First-principles data

Y2Ir3Si5 in Ibam / GGA-PBE / V/N: 16.7 Å³/atom
SnO2 (stannic oxide) in P42/nmc / optB86b-vdW / E_form: -1.66 eV atom⁻¹ [expt.: SnO2 (cassiterite, P42/mnm): formation enthalpy = -581 kJ/mol (298 K)]